First-principles data

With PET-OMat-S (machine-learned potential), we obtain for MnNi2Al (P4/mmm) (remark: without LO-TO splitting) a highest-frequency Γ mode without LO–TO splitting of 327 cm⁻¹. Calculations on Mg3LaPr2Ag3 (Amm2) with DFT-PBEsol yield a theoretical density of 6.149 g/cm³, a mean distance to the closest neighbouring atom of 2.971 Å, a length of lattice vector a of 4.362 Å, a b-axis lattice constant of 13.26 Å, a cell length c of 7.633 Å and a mean Pr-site bond distance (CN = 11) of 3.342 Å.